Relaxed structures from a DFT study of these cases:
- an O vacancy with 2 N in place of 2 O beside it near the interface of orthorhombic Hf0.5Zr0.5O2(100) on amorphous SiO2
- an O vacancy near the interface of orthorhombic Hf0.5Zr0.5O2(100) on amorphous SiO2

They can include metastable forms and reference structures, such as a clean host or a free molecule. Learned potentials proposed many of the starting structures, and made any amorphous part.

A periodic cell (Hf25N2O171Si37Zr25, charge +6), relaxed in r2SCAN:
260
Lattice="11.3069 0 0 0.0483 11.343 0 0 0 25.8547" pbc="T T T"
O 6.708 1.054 0.108
O 2.837 5.995 0.166
O 4.922 7.633 0.201
O 7.231 8.822 0.222
O 9.281 1.867 0.257
O 0.273 6.74 0.3
O 2.423 10.894 0.346
O 4.843 4.079 0.373
Hf 1.053 4.917 0.783
Zr 2.431 1.824 0.87
Zr 9.084 4.097 0.866
Hf 3.523 9.244 0.946
Zr 11.257 8.595 1.113
Zr 4.625 5.811 1.228
Zr 6.796 10.679 1.199
Hf 5.912 2.748 1.295
Hf 8.204 7.395 1.35
Hf 10.455 0.595 1.371
O 8.771 10.717 1.714
O 4.241 1.585 1.761
O 10.891 3.702 1.784
O 6.559 6.195 1.844
O 1.825 8.442 1.844
O 0.912 1.099 2.435
O 7.671 3.33 2.39
O 2.023 3.425 2.389
O 5.319 10.112 2.401
O 9.886 7.93 2.512
O 8.869 5.606 2.568
O 6.491 1.031 2.7
O 3.248 5.613 2.67
O 4.134 7.959 2.657
O 11.031 10.224 2.651
O 0.695 6.138 2.946
O 5.278 4.001 2.994
O 7.456 8.649 2.971
O 9.774 1.616 3.081
O 2.993 10.75 3.059
Zr 0.251 2.859 3.522
Zr 2.372 7.329 3.534
Zr 4.587 0.521 3.556
Zr 7.026 5.117 3.575
Zr 9.229 9.71 3.629
Hf 7.94 1.825 3.936
Hf 3.405 4.077 3.946
Hf 10.281 6.308 3.938
Hf 5.612 8.61 3.922
Hf 1.235 10.892 3.928
O 3.456 1.984 4.464
O 10.311 4.242 4.505
O 5.815 6.543 4.499
O 1.244 8.805 4.513
O 8.063 11.116 4.508
O 0.492 1.296 5.022
O 7.286 3.565 5.044
O 9.548 8.098 5.009
O 5.034 10.356 5.049
O 2.73 5.825 5.113
O 1.637 3.578 5.206
O 8.428 5.84 5.229
O 10.662 10.399 5.235
O 6.131 1.325 5.294
O 3.947 8.095 5.342
O 4.667 4.269 5.702
O 0.137 6.532 5.723
O 6.945 8.848 5.698
O 9.141 2.031 5.752
O 2.429 11.082 5.76
Zr 2.276 1.812 6.204
Zr 9.106 4.089 6.208
Zr 4.562 6.322 6.207
Zr 11.333 8.644 6.178
Zr 6.836 10.918 6.201
Hf 10.358 0.646 6.524
Hf 8.101 7.442 6.507
Hf 5.887 2.912 6.573
Hf 1.339 5.152 6.57
Hf 3.635 9.703 6.602
O 4.118 1.824 7.203
O 10.905 4.031 7.202
O 6.371 6.333 7.209
O 1.87 8.599 7.185
O 8.661 10.878 7.154
O 0.778 1.17 7.615
O 9.818 7.995 7.597
O 7.61 3.498 7.738
O 3.095 5.691 7.698
O 5.4 10.283 7.708
O 11.043 10.215 7.804
O 6.53 1.223 7.933
O 1.955 3.409 7.906
O 8.752 5.72 7.886
O 4.208 8.059 8.07
O 9.738 1.794 8.439
O 5.248 4.034 8.414
O 0.686 6.326 8.366
O 7.483 8.604 8.395
O 3.046 10.88 8.403
Zr 4.724 0.734 8.833
Zr 2.359 7.474 8.805
Zr 9.198 9.802 8.786
Zr 0.124 2.931 8.885
Zr 6.943 5.262 8.874
Hf 10.139 6.471 9.143
Hf 1.174 10.928 9.08
Hf 3.414 4.058 9.196
Hf 7.908 1.997 9.289
Hf 5.732 8.759 9.261
O 5.728 6.703 9.898
O 1.283 8.854 9.876
O 3.506 2.003 9.955
O 10.422 4.502 9.966
O 8.192 11.306 9.952
O 9.655 8.207 10.138
O 0.587 1.287 10.153
O 2.691 5.834 10.259
O 5.042 10.54 10.335
O 10.641 10.486 10.313
O 7.325 3.779 10.454
O 8.343 6.073 10.517
O 6.19 1.53 10.61
O 1.593 3.574 10.582
O 4.609 4.28 11.025
O 3.816 8.237 10.999
O 9.216 2.3 11.127
O 6.901 9.015 11.096
O 2.176 10.979 11.082
O 0.105 6.699 11.21
Zr 11.166 8.755 11.324
Zr 4.417 6.287 11.371
Zr 2.191 1.683 11.463
Zr 9.07 4.366 11.532
Hf 10.108 0.577 11.65
Hf 1.252 5.221 11.699
Zr 6.935 11.091 11.654
Hf 3.768 10.05 11.777
Hf 6.013 3.08 12.067
Hf 7.801 7.503 12.066
O 5.964 6.215 12.635
O 8.602 11.234 12.637
O 0.305 1.601 12.655
O 10.974 4.208 12.741
O 9.432 8.457 12.697
O 3.566 0.788 12.855
O 11.014 10.307 12.909
O 2.626 6.171 12.963
O 6.196 1.294 13.098
O 8.716 5.858 13.074
O 5.306 10.368 13.119
O 1.979 3.372 13.252
O 7.654 3.712 13.276
Si 0.363 2.957 13.511
O 4.574 3.333 13.475
Si 4.933 0.527 13.769
O 6.959 8.028 13.887
Si 10.122 9.329 13.877
N 2.795 9.65 14.049
Si 5.961 6.825 14.202
Si 8.031 4.983 14.289
Si 3.268 3.44 14.371
O 0.046 8.348 14.357
Si 2.977 6.304 14.591
O 4.407 7.104 14.635
O 11.265 2.699 14.99
O 6.698 5.613 14.991
O 9.154 9.522 15.148
N 2.877 9.916 15.107
O 3.146 4.827 15.154
O 4.837 0.657 15.371
O 2.924 2.272 15.419
O 9.161 5 15.451
O 1.757 6.895 15.477
Si 0.519 7.855 15.814
O 0.404 0.169 16.004
Si 11.178 1.691 16.264
Si 4.176 1.809 16.374
O 5.117 3.139 16.464
O 10.24 7.375 16.466
O 9.604 1.554 16.566
Si 9.128 8.98 16.678
Si 9.729 5.701 16.799
O 1.042 9.03 16.761
O 7.591 3.105 17.183
O 11.075 4.951 17.207
Si 0.342 10.43 17.232
O 7.708 8.729 17.343
O 0.659 2.476 17.427
O 10.107 9.921 17.503
Si 6.124 3.573 17.681
O 3.742 1.359 17.849
Si 8.743 2.166 17.802
O 8.727 5.82 18
O 6.226 5.147 18.074
Si 11.232 3.669 18.247
O 0.896 11.171 18.521
O 8.084 0.954 18.605
O 9.765 3.106 18.657
Si 7.022 8.772 18.916
O 5.656 2.712 18.953
Si 7.43 5.775 18.999
O 5.42 8.929 19.138
Si 4.346 1.829 19.323
O 0.785 4.14 19.478
O 7.323 7.301 19.46
O 1.241 6.796 19.673
O 7.804 9.932 19.684
Si 8.432 0.04 19.897
Si 0.286 10.847 20.015
O 10.059 11.249 20.029
O 4.81 0.52 20.111
O 0.441 9.254 20.08
O 3.369 2.662 20.318
O 7.606 4.909 20.337
O 3.019 8.698 20.324
Si 1.217 5.353 20.432
Si 1.509 8.151 20.548
Si 4.621 8.715 20.577
O 2.706 5.104 20.961
O 0.991 0.356 21.119
O 5.165 4.339 21.094
O 7.924 0.789 21.199
O 5.086 7.362 21.33
Si 3.662 3.888 21.38
Si 6.664 4.552 21.626
O 5.055 9.867 21.628
Si 4.722 0.104 21.685
O 0.203 5.433 21.689
O 1.116 7.855 22.093
O 7.238 3.181 22.231
O 3.283 0.371 22.305
Si 7.242 1.585 22.396
Si 1.721 0.607 22.521
O 5.76 0.969 22.57
O 6.554 5.737 22.733
Si 0.448 6.562 22.826
Si 5.46 6.935 22.848
O 3.491 3.603 22.975
O 1.446 2.1 23.086
O 10.382 6.767 23.642
O 1.247 10.891 23.643
O 8.121 1.333 23.743
O 4.112 6.561 23.669
O 6.149 8.153 23.703
O 1.586 6.131 23.885
Si 2.569 2.812 24.044
Si 2.825 6.88 24.623
O 3.336 1.699 24.93
O 2.645 8.421 25.108
Si 7.92 1.872 25.219
Si 10.142 6.433 25.214
Si 5.863 8.642 25.191
Si 1.124 11.091 25.216
O 1.89 3.557 25.389
O 10.635 4.76 25.429
O 7.419 3.377 25.587
O 5.184 10.07 25.589
O 0.588 1.22 25.752
O 8.605 5.89 25.794
O 9.644 7.984 25.808
O 11.156 10.28 25.849

A periodic cell (Hf25N2O171Si37Zr25, charge +4), relaxed in r2SCAN:
260
Lattice="11.3069 0 0 0.0483 11.343 0 0 0 25.8547" pbc="T T T"
O 11.148 10.271 0.023
O 6.694 1.058 0.14
O 2.828 5.996 0.156
O 4.902 7.645 0.223
O 9.267 1.858 0.275
O 0.28 6.746 0.322
O 7.22 8.819 0.265
O 4.83 4.078 0.402
O 2.409 10.901 0.371
Zr 2.414 1.818 0.912
Zr 9.082 4.095 0.901
Hf 1.051 4.93 0.852
Hf 3.516 9.268 1.009
Zr 11.261 8.593 1.15
Zr 4.612 5.82 1.244
Zr 6.797 10.685 1.235
Hf 5.897 2.752 1.332
Hf 10.444 0.59 1.402
Hf 8.202 7.384 1.385
O 8.767 10.707 1.743
O 4.236 1.57 1.782
O 10.889 3.679 1.808
O 6.555 6.178 1.855
O 1.824 8.433 1.885
O 7.671 3.313 2.417
O 2.015 3.407 2.426
O 5.324 10.087 2.427
O 0.911 1.08 2.455
O 9.893 7.915 2.549
O 8.87 5.596 2.587
O 6.482 1.016 2.73
O 3.229 5.59 2.67
O 4.135 7.935 2.674
O 11.023 10.216 2.678
O 5.277 3.986 3.02
O 0.692 6.115 2.958
O 7.467 8.624 3.006
O 9.77 1.602 3.104
O 2.996 10.722 3.051
Zr 4.588 0.5 3.589
Zr 0.25 2.841 3.564
Zr 7.029 5.103 3.609
Zr 2.385 7.314 3.577
Zr 9.238 9.689 3.676
Hf 7.937 1.807 3.974
Hf 3.409 4.066 3.977
Hf 10.283 6.294 3.975
Hf 5.62 8.583 3.951
Hf 1.238 10.874 3.954
O 3.467 1.969 4.474
O 10.313 4.228 4.514
O 5.805 6.519 4.496
O 1.238 8.786 4.529
O 8.068 11.092 4.535
O 0.495 1.273 5.037
O 7.288 3.547 5.06
O 2.738 5.804 5.124
O 9.555 8.085 5.059
O 5.042 10.332 5.065
O 1.65 3.554 5.225
O 8.44 5.828 5.239
O 6.145 1.294 5.319
O 3.94 8.071 5.326
O 10.679 10.377 5.264
O 4.669 4.245 5.72
O 0.148 6.515 5.739
O 6.941 8.811 5.722
O 2.446 11.062 5.748
O 9.147 2.006 5.763
Zr 2.293 1.79 6.236
Zr 9.109 4.075 6.239
Zr 4.575 6.315 6.246
Zr 0.041 8.627 6.227
Zr 6.841 10.888 6.248
Hf 10.353 0.621 6.563
Hf 5.879 2.881 6.607
Hf 1.35 5.131 6.601
Hf 8.114 7.423 6.562
Hf 3.643 9.676 6.614
O 4.126 1.778 7.219
O 10.929 3.983 7.181
O 6.418 6.255 7.166
O 1.893 8.566 7.18
O 8.663 10.829 7.183
O 0.794 1.138 7.615
O 7.632 3.445 7.732
O 3.118 5.656 7.695
O 9.853 7.967 7.667
O 5.406 10.24 7.727
O 11.024 10.2 7.839
O 1.972 3.385 7.92
O 8.803 5.689 7.882
O 6.522 1.183 7.959
O 4.243 8.002 7.998
O 9.751 1.753 8.435
O 5.272 3.993 8.411
O 0.726 6.293 8.376
O 7.491 8.554 8.415
O 3.049 10.847 8.382
Zr 2.413 7.45 8.837
Zr 4.735 0.664 8.897
Zr 0.137 2.906 8.9
Zr 6.992 5.209 8.872
Zr 9.185 9.755 8.86
Hf 1.182 10.907 9.091
Hf 3.447 4.029 9.211
Hf 10.182 6.467 9.189
Hf 7.924 1.925 9.313
Hf 5.699 8.729 9.312
O 5.751 6.629 9.787
O 1.274 8.834 9.808
O 10.422 4.455 9.911
O 8.162 11.246 9.937
O 3.541 1.996 9.959
O 0.586 1.278 10.155
O 2.764 5.805 10.243
O 9.615 8.167 10.286
O 7.344 3.712 10.433
O 10.668 10.448 10.385
O 5.03 10.491 10.373
O 8.391 6.002 10.469
O 6.201 1.478 10.641
O 1.633 3.564 10.589
O 3.945 8.196 10.798
O 4.667 4.262 11.03
O 2.226 11.009 10.996
O 9.246 2.243 11.123
O 6.947 8.952 11.087
O 0.178 6.667 11.151
Zr 4.535 6.275 11.348
Zr 11.305 8.759 11.426
Zr 2.211 1.648 11.464
Zr 9.095 4.3 11.504
Hf 10.126 0.53 11.722
Hf 1.345 5.218 11.705
Zr 6.854 11.011 11.691
Hf 3.619 9.912 11.905
Hf 8.091 7.526 11.957
Hf 6.026 3.019 12.089
O 6.207 6.279 12.451
O 11.006 4.207 12.644
O 8.559 11.203 12.598
O 0.362 1.615 12.666
N 1.892 8.876 12.7
O 9.724 8.307 12.848
O 3.495 0.737 12.893
O 2.792 6.156 12.893
O 8.805 5.776 13.023
O 10.995 10.357 13.011
O 6.111 1.237 13.137
O 7.674 3.654 13.239
O 5.264 10.302 13.158
O 1.975 3.479 13.293
Si 0.373 2.997 13.487
O 4.569 3.333 13.468
N 2.446 9.28 13.733
Si 4.851 0.444 13.805
O 7.225 8.066 13.77
Si 6.205 6.886 14.013
Si 10.19 9.338 14.03
Si 8.091 4.928 14.245
Si 3.285 3.511 14.386
O 4.653 7.186 14.362
Si 3.251 6.383 14.482
O 0.084 8.534 14.779
O 11.13 2.793 14.924
O 6.755 5.631 14.865
O 3.28 4.933 15.136
O 9.097 9.657 15.149
Si 1.585 8.697 15.272
O 4.699 0.626 15.403
O 2.866 2.363 15.427
O 2.266 7.257 15.382
O 9.114 4.859 15.47
O 0.347 0.344 15.951
Si 11.073 1.829 16.233
Si 4.073 1.806 16.387
O 9.495 7.356 16.438
O 5.047 3.108 16.5
O 9.513 1.642 16.563
Si 9.144 8.942 16.644
O 1.692 9.584 16.586
Si 9.512 5.77 16.794
Si 0.478 10.556 17.137
O 7.479 3.078 17.284
O 10.919 5.123 17.263
O 10.414 9.702 17.338
O 0.565 2.658 17.353
O 7.728 9.131 17.417
Si 6.015 3.555 17.743
Si 8.687 2.187 17.849
O 3.606 1.379 17.866
O 8.553 5.532 18.033
O 6.037 5.128 18.148
Si 11.117 3.809 18.224
O 0.844 11.335 18.486
O 8.09 0.924 18.636
O 9.721 3.11 18.701
Si 7.032 8.893 18.906
O 5.536 2.68 19.006
Si 7.296 5.785 18.992
O 5.421 9.019 19.173
Si 4.213 1.816 19.346
O 7.301 7.357 19.278
O 0.713 4.207 19.464
O 1.262 6.837 19.693
O 7.752 9.954 19.883
Si 8.432 0.048 19.954
O 0.544 9.323 19.983
Si 0.299 10.902 19.965
O 4.655 0.486 20.116
O 10.053 11.198 20.057
O 3.272 2.652 20.377
O 7.468 5.031 20.401
Si 1.174 5.393 20.429
O 3.053 8.697 20.405
Si 1.521 8.194 20.551
Si 4.657 8.758 20.607
O 2.649 5.105 20.988
O 0.989 0.375 21.12
O 7.983 0.89 21.227
O 5.096 4.313 21.171
O 5.163 7.402 21.341
Si 3.584 3.885 21.424
Si 4.676 0.125 21.703
Si 6.588 4.588 21.685
O 0.16 5.497 21.689
O 5.055 9.899 21.691
O 1.025 7.939 22.08
O 7.23 3.24 22.273
O 3.258 0.384 22.38
Si 7.23 1.641 22.402
Si 1.686 0.612 22.541
O 5.738 1.035 22.51
O 6.479 5.737 22.828
Si 0.407 6.626 22.822
Si 5.444 6.984 22.88
O 3.409 3.628 23.024
O 1.394 2.096 23.126
O 4.066 6.656 23.66
O 10.353 6.784 23.673
O 6.151 8.184 23.743
O 1.207 10.892 23.662
O 8.071 1.352 23.767
O 1.56 6.208 23.869
Si 2.511 2.812 24.089
Si 2.791 6.925 24.643
O 3.3 1.703 24.958
Si 7.899 1.88 25.25
Si 10.141 6.434 25.245
O 2.612 8.454 25.164
Si 5.852 8.656 25.233
Si 1.109 11.088 25.239
O 1.855 3.557 25.442
O 10.638 4.769 25.473
O 7.407 3.384 25.624
O 5.178 10.084 25.628
O 0.57 1.215 25.778
O 8.603 5.886 25.819
O 9.64 7.981 25.851

A periodic cell (Hf25N2O171Si37Zr25, charge +5, net moment 1 μB), relaxed in r2SCAN:
260
Lattice="11.3069 0 0 0.0483 11.343 0 0 0 25.8547" pbc="T T T"
O 11.168 10.277 0.01
O 6.715 1.058 0.118
O 2.852 5.996 0.175
O 4.939 7.63 0.201
O 7.246 8.823 0.221
O 9.291 1.868 0.255
O 0.294 6.747 0.308
O 4.858 4.09 0.38
O 2.437 10.896 0.353
Hf 1.067 4.926 0.815
Zr 2.434 1.83 0.888
Zr 9.093 4.101 0.881
Hf 3.541 9.248 0.955
Zr 11.271 8.596 1.134
Zr 4.636 5.817 1.25
Zr 6.808 10.68 1.208
Hf 5.918 2.756 1.307
Hf 10.459 0.6 1.384
Hf 8.215 7.397 1.361
O 8.78 10.723 1.72
O 4.248 1.592 1.764
O 10.898 3.701 1.793
O 6.574 6.2 1.851
O 1.841 8.449 1.851
O 0.921 1.101 2.439
O 7.678 3.332 2.397
O 2.028 3.429 2.398
O 5.317 10.111 2.391
O 9.894 7.932 2.523
O 8.88 5.609 2.575
O 4.151 7.949 2.643
O 6.495 1.029 2.709
O 3.246 5.613 2.68
O 11.035 10.229 2.661
O 5.284 4.015 2.997
O 0.703 6.145 2.951
O 7.464 8.664 2.965
O 9.778 1.62 3.085
O 3 10.754 3.061
Zr 0.257 2.862 3.541
Zr 4.591 0.524 3.566
Zr 7.037 5.122 3.594
Zr 2.393 7.339 3.552
Zr 9.241 9.712 3.648
Hf 5.623 8.612 3.921
Hf 1.242 10.896 3.938
Hf 7.944 1.826 3.951
Hf 3.415 4.087 3.969
Hf 10.292 6.31 3.955
O 3.468 1.994 4.463
O 10.319 4.245 4.508
O 5.822 6.55 4.496
O 1.246 8.807 4.515
O 8.076 11.118 4.517
O 0.496 1.299 5.021
O 7.291 3.567 5.047
O 9.556 8.101 5.019
O 5.048 10.356 5.038
O 2.739 5.833 5.126
O 1.647 3.584 5.215
O 8.441 5.843 5.235
O 10.676 10.399 5.246
O 6.146 1.322 5.305
O 3.937 8.101 5.298
O 4.676 4.278 5.71
O 0.148 6.536 5.731
O 6.95 8.843 5.697
O 2.439 11.09 5.749
O 9.151 2.035 5.751
Zr 2.284 1.817 6.216
Zr 9.111 4.093 6.225
Zr 4.569 6.349 6.225
Zr 0.038 8.644 6.2
Zr 6.845 10.915 6.221
Hf 10.353 0.644 6.538
Hf 8.108 7.444 6.529
Hf 5.883 2.911 6.589
Hf 1.35 5.16 6.594
Hf 3.641 9.703 6.586
O 4.123 1.815 7.198
O 10.916 4.041 7.198
O 6.398 6.303 7.187
O 1.89 8.596 7.184
O 8.665 10.872 7.169
O 0.781 1.168 7.603
O 9.832 7.99 7.605
O 7.62 3.485 7.734
O 3.113 5.683 7.706
O 5.396 10.273 7.688
O 11.036 10.214 7.814
O 6.531 1.209 7.949
O 1.957 3.409 7.909
O 8.776 5.718 7.893
O 4.255 8.013 7.963
O 9.739 1.804 8.431
O 5.26 4.018 8.415
O 0.717 6.341 8.381
O 7.491 8.6 8.402
O 3.048 10.863 8.387
Zr 2.418 7.485 8.823
Zr 9.201 9.784 8.822
Zr 4.728 0.711 8.857
Zr 0.124 2.937 8.896
Zr 6.97 5.25 8.876
Hf 1.173 10.936 9.073
Hf 3.425 4.043 9.2
Hf 10.17 6.48 9.161
Hf 7.912 1.986 9.304
Hf 5.702 8.749 9.259
O 3.505 2.005 9.937
O 5.763 6.664 9.862
O 1.297 8.856 9.859
O 10.422 4.5 9.963
O 8.227 11.313 9.977
O 0.572 1.3 10.129
O 9.706 8.205 10.156
O 2.693 5.82 10.26
O 5.064 10.521 10.303
O 10.666 10.475 10.339
O 7.324 3.775 10.458
O 8.361 6.074 10.521
O 6.187 1.524 10.616
O 1.595 3.579 10.589
O 3.885 8.206 10.713
O 4.624 4.282 11.021
O 2.161 11.008 11.028
O 9.212 2.306 11.13
O 6.909 8.994 11.085
O 0.126 6.698 11.233
Zr 4.439 6.286 11.332
Zr 11.245 8.769 11.373
Zr 2.18 1.683 11.458
Zr 9.073 4.365 11.532
Hf 10.06 0.557 11.656
Hf 1.278 5.225 11.721
Hf 3.647 9.957 11.744
Zr 6.867 11.07 11.659
Hf 6.005 3.059 12.088
Hf 7.829 7.514 12.066
O 0.291 1.614 12.63
O 5.954 6.28 12.629
O 8.55 11.229 12.639
O 10.967 4.217 12.743
O 9.457 8.461 12.702
O 3.53 0.844 12.835
O 10.984 10.35 12.942
O 2.674 6.19 12.956
O 6.137 1.271 13.11
O 8.709 5.852 13.074
O 5.254 10.345 13.059
O 1.966 3.405 13.264
O 7.642 3.707 13.285
Si 0.355 2.958 13.501
O 4.573 3.381 13.477
N 2.686 9.587 13.628
Si 4.86 0.476 13.745
O 6.996 8.042 13.902
Si 10.102 9.353 13.893
Si 5.968 6.861 14.204
Si 8.018 4.986 14.287
Si 3.265 3.471 14.372
O 11.326 8.383 14.396
Si 2.994 6.34 14.592
O 4.423 7.136 14.664
N 2.556 9.649 14.745
O 11.251 2.675 14.978
O 6.685 5.624 14.978
O 3.155 4.858 15.159
O 9.125 9.541 15.158
O 4.772 0.615 15.352
O 2.913 2.303 15.418
O 9.145 5.007 15.454
O 1.748 6.898 15.471
Si 0.544 7.891 15.828
O 0.407 0.158 16.027
Si 11.181 1.682 16.262
Si 4.155 1.784 16.351
O 5.128 3.097 16.447
O 10.219 7.392 16.475
O 9.608 1.544 16.578
Si 9.126 8.972 16.679
Si 9.718 5.721 16.793
O 1.021 9.004 16.864
O 7.594 3.092 17.192
O 11.062 4.964 17.204
O 7.702 8.721 17.347
Si 0.33 10.427 17.258
O 0.657 2.49 17.416
O 10.084 9.934 17.511
Si 6.118 3.551 17.667
O 3.724 1.358 17.84
Si 8.748 2.159 17.81
O 8.715 5.818 17.998
O 6.213 5.128 18.057
Si 11.227 3.68 18.236
O 0.863 11.19 18.547
O 8.087 0.951 18.621
O 9.768 3.105 18.661
O 5.641 2.705 18.948
Si 7.011 8.764 18.908
Si 7.412 5.764 18.982
O 5.411 8.938 19.142
Si 4.327 1.826 19.311
O 0.778 4.154 19.47
O 7.29 7.287 19.451
O 1.24 6.806 19.682
O 7.794 9.919 19.689
Si 8.415 0.028 19.91
Si 0.269 10.854 20.039
O 4.79 0.521 20.109
O 0.438 9.263 20.105
O 10.038 11.235 20.075
O 3.357 2.662 20.313
O 7.592 4.9 20.322
O 3.017 8.709 20.334
Si 1.215 5.359 20.431
Si 1.509 8.158 20.559
Si 4.62 8.725 20.582
O 2.705 5.104 20.956
O 0.969 0.371 21.141
O 5.158 4.33 21.099
O 7.889 0.772 21.209
O 5.084 7.373 21.336
Si 3.652 3.884 21.38
Si 6.66 4.549 21.618
O 5.052 9.879 21.634
Si 4.708 0.114 21.685
O 0.209 5.435 21.695
O 1.124 7.855 22.104
O 7.24 3.183 22.225
O 3.268 0.376 22.305
Si 7.226 1.587 22.403
Si 1.71 0.615 22.537
O 5.736 0.99 22.572
O 6.559 5.739 22.72
Si 0.461 6.56 22.837
Si 5.466 6.938 22.85
O 3.478 3.602 22.975
O 1.436 2.106 23.105
O 8.107 1.336 23.747
O 4.124 6.557 23.673
O 10.396 6.765 23.655
O 6.161 8.152 23.704
O 1.246 10.892 23.657
O 1.603 6.129 23.888
Si 2.564 2.818 24.059
Si 2.84 6.878 24.633
O 3.335 1.704 24.937
O 2.663 8.421 25.11
Si 7.923 1.876 25.228
Si 10.159 6.434 25.23
Si 5.877 8.641 25.195
Si 1.133 11.091 25.231
O 1.895 3.564 25.406
O 10.65 4.766 25.449
O 7.428 3.382 25.594
O 5.198 10.069 25.585
O 0.595 1.221 25.761
O 8.618 5.892 25.802
O 9.661 7.984 25.82
